{"compound": "PdBrF", "space_group": "P2/c", "method": "r2SCAN, of the electrons alone", "birefringence": 0.739, "refractive index": 2.661}
{"compound": "BaRhH₃", "space_group": "Pm-3m", "method": "DFT-r2SCAN", "density [g/cm³]": 6.77, "cohesive energy [eV/atom]": 3.41, "states at Fermi level [per eV per atom]": 0.20}
{"compound": "NaSbTe₂", "space_group": "Fd-3m", "method": "DFT-r2SCAN", "volume [Å³ per atom]": 31.6}
{"compound": "SnGeS₂", "space_group": "Pmc2₁", "method": "r2SCAN+rVV10", "density [g/cm³]": 4.68, "energy above competing phases [meV/atom]": 20, "cohesive energy [eV/atom]": 3.81}
{"compound": "NbOBr3", "space_group": "Imm2", "method": "r2SCAN+D4", "density [g/cm³]": 4.13, "energy above competing phases [meV/atom]": 9}
{"compound": "SrAl2Te4", "space_group": "I422", "method": "DFT-HSE06", "theoretical least direct gap [eV]": 2.32}
{"compound": "Cu2Ga2Te3Se", "space_group": "C2", "method": "DFT-HSE06", "theoretical least direct gap [eV]": 1.28}
{"compound": "CuScTe₂", "space_group": "P3m1", "system": "temperature: 600, bands: hse06, doping: 20", "method": "Boltzmann transport at a constant relaxation time (r2SCAN's bands fitted to HSE06's, with spin-orbit coupling)", "Seebeck coefficient with 10²⁰ electrons per cm³ at 600 K from the bands alone [μV/K]": -296, "conductivity mass with 10²⁰ electrons per cm³ at 600 K [mₑ]": 0.71, "complexity factor with 10²⁰ electrons per cm³ at 600 K": 5.7, "peak power factor with electrons at 600 K for 10 fs [μW/(cm K²)]": 62.5, "peak power factor with electrons at 600 K for 10 fs along the best axis [μW/(cm K²)]": 92.7, "ratio of the best axis's peak power factor with electrons at 600 K to the worst axis's at that doping": 18.2}
{"compound": "Na3Cu3P2", "space_group": "R-3m", "method": "DFT-r2SCAN", "volume [Å³ per atom]": 18.3}
{"compound": "BaSrH₂I₂", "space_group": "P4mm", "method": "DFT-r2SCAN", "energy above competing phases [meV/atom]": 17}
{"compound": "GaPSe₃", "space_group": "R-3", "method": "derived from a calculation of effective masses (r2SCAN on HSE06+D3's structure, without spin-orbit coupling)", "mean electron mass within the layers in r2SCAN [mₑ]": 0.47}
{"compound": "sodium tricyanomethanide", "space_group": "R-3c", "method": "DD-r2SCANH", "excess of the least direct gap over the band gap by DD-r2SCANH [eV]": 0.15}
{"compound": "LiTiSi", "space_group": "P4/nmm", "method": "isotropic Eliashberg theory in PBEsol", "superconducting temperature by isotropic Eliashberg theory [K]": 0.0}
{"compound": "rock-salt indium monoselenide", "method": "DFT-PBEsol", "phonon-limited resistivity at 300 K along the best direction [μΩ cm]": 36.19, "ratio of the highest to the lowest resistivity by direction": 1.00, "phonon-limited resistivity at 77 K by Ziman's formula [μΩ cm]": 7.90, "rise of the phonon-limited resistivity with temperature at 300 K [% per K]": 0.34, "Drude lifetime of the electrons at 300 K [fs]": 2.9, "plasma energy in PBEsol [eV]": 6.79}
{"compound": "LaY2Co2", "space_group": "R-3m", "method": "DFT-PBEsol", "remark": "the magnetic order is undecided", "largest atomic moment [μB]": 0.43, "magnetisation [T]": 0.06, "size of the spin polarisation at Fermi level [%]": 39, "lead of parallel spins over the best other order [meV per magnetic atom]": 0.0}
{"compound": "LiBiO₂", "space_group": "Pccm", "method": "DFT-r2SCAN", "net magnetic moment [μB per atom]": 0.00}
{"compound": "BIBO (bismuth triborate)", "method": "r2SCAN+D3", "net magnetic moment [μB per atom]": 0.00}
{"compound": "YGeTe₃", "space_group": "R-3", "method": "r2SCAN+D4", "net magnetic moment [μB per atom]": 0.00}
{"compound": "Ca₂MgN", "space_group": "R-3m", "method": "r2SCAN+rVV10", "volume [Å³ per atom]": 23.7}
{"compound": "BaIr₂B₂", "space_group": "I4/mmm", "method": "DFT-r2SCAN", "resistivity at 300 K [μΩ cm]": 27.8}
{"compound": "KMgGeP₂", "space_group": "C2/m", "method": "r2SCAN+rVV10", "volume [Å³ per atom]": 23.6}
{"compound": "Pb₂AcF₇", "space_group": "I4/mmm", "method": "r2SCAN+rVV10", "formation energy [eV per atom]": -3.35}
{"compound": "PtCu₂Bi", "space_group": "F-43m", "system": "wavelength: 633, thickness: 10", "method": "DFT-PBEsol", "chroma C*": 4, "share of sunlight that a flat surface absorbs [%]": 36, "transmittance of daylight through a film 10 nm thick [%]": 18, "width of the hyperbolic range of photon energy [eV]": 0.00, "contrast of the reflectance between polarisations at 633 nm [points]": 0}
{"compound": "NbOBr2", "space_group": "P-1", "method": "r2SCAN+D4", "theoretical Kane energy of the transition across the least direct gap [eV]": 0.07}